{"formula": "SiHCl3 on CH3-covered C54 TiSi2(111) (Si-terminated, initially 8.8 CH3/nm²)", "case": "1.36 nm² cell", "xc": "optB88-vdW//rev-vdW-DF2", "remark": "the same calculation in rev-vdW-DF2 missed its lab check on clean surfaces; the surface itself rearranges; may include a further rebuilding of the surface", "E_ad (negative = bound) [eV]": -0.51}
{"formula": "aqueous cleavage of the Si-H bond of Si(OH)-H on an edge of a ten-atom cage cut from silicon and capped with H, as on a (100) face (a cluster model of silicon) by HF2⁻ with NH4⁺", "case": "3 further explicit waters, etchant at 1 mol/L, its parts already together, direct path with no adduct", "xc": "ωB97M-V/SMD//B3LYP-D4", "remark": "this method missed its lab check; the change with temperature is unreliable", "ΔG‡ at 80 °C (maximum rise in G from the reactants or any prior minimum) [kJ mol⁻¹]": 104.7, "common logarithm of the transition-state theory (TST) rate per bond per second with 1 molar pre-associated etchant at 80 °C": -2.6}
{"formula": "cubic scandium sesquioxide", "case": "interstitial Be (Be_i) diffusion, path: the lowest for long-range travel, charge +2", "xc": "DFT-PBEsol", "remark": "not checked against measurements", "ΔP_min, lowest principal value of the transition-state elastic dipole tensor less the orientational average of the ground-state one (P > 0 for expansion) [eV]": -12.1, "middle eigenvalue of ΔP = P_saddle − ⟨P_ground state⟩, with ⟨ ⟩ the average over orientations (positive for lattice expansion) [eV]": -4.0, "maximum eigenvalue of the elastic dipole difference P_saddle − ⟨P_gs⟩, with ⟨ ⟩ the average over orientations (positive = expansive) [eV]": -2.1}
{"formula": "interstitial H near the interface of SiO2 on Si0.5Ge0.5(001) strained to Si", "case": "8.6 Å into the Si0.5Ge0.5 from interface 1, bonded to 1 Ge + 1 Si at charge +1, bonded to 1 Si at charge -1", "xc": "TASK", "remark": "one site in one model; includes a wider rearrangement of the stack; the same calculation in HSE06 missed its lab check", "U_eff = E(q+1) + E(q−1) − 2E(q) at q = 0 [eV]": -0.44}
{"formula": "4H-carborundum", "case": "Si-site vanadium, in its lowest form at each charge", "xc": "DFT-HSE06", "remark": "not checked against measurements", "(0/-1) thermodynamic transition level above the valence band edge [eV]": 1.98, "∂(ε(0/-1) − E_VBM)/∂P [meV/GPa]": 16, "∂(E_CBM − ε(0/-1))/∂P [meV/GPa]": -13}
{"formula": "uncovered (0001) face of ruthenium", "case": "C atom (bonded to H, 2 C and Ru; one of 3 alike) of intact adsorbed (2,4-dimethylpentadienyl)(ethylcyclopentadienyl)ruthenium, coverage 0.99 per nm²", "xc": "RPBE ΔSCF on r2SCAN+rVV10 geometries", "remark": "not checked against measurements; partly dissociated, with a bond stretched by over 18%", "core-level C 1s binding-energy shift (relative to C bonded to H, 2 C and Ru in gaseous Ru(EtCp)(dmpd), a mean over 3 such atoms, after adding the adsorbate-free surface's work function) [eV]": -0.36}
{"formula": "one adsorbed Al atom at a B-type step (triangular microfacet) of Al(111) with an alternating Al–Mg step edge", "xc": "transition-state theory on RPBE with r2SCAN+rVV10's prefactor", "remark": "the same calculation in r2SCAN+rVV10 missed its lab check on barriers; the added element's arrangement is assumed", "periphery-diffusion hopping rate per path along the foot of the step at 25 °C [s⁻¹]": 60000, "periphery-diffusion hopping rate per path along the foot of the step at 100 °C [s⁻¹]": 2.2e+06, "periphery-diffusion hopping rate per path along the foot of the step at 250 °C [s⁻¹]": 1.4e+08, "periphery-diffusion hopping rate per path along the foot of the step at 400 °C [s⁻¹]": 1.4e+09}
{"formula": "2H-moly disulfide", "sg": "No. 194", "case": "O–Se defect pair (OS–SeS), 2H polytype, at the measured lattice, charge 0, C1 symmetry, local vibrational mode: the highest of 4", "xc": "DFT-r2SCAN", "harmonic frequency [1/cm]": 555, "harmonic vibrational frequency with ¹⁸O substituted for ¹⁶O at the defect O atom [1/cm]": 529}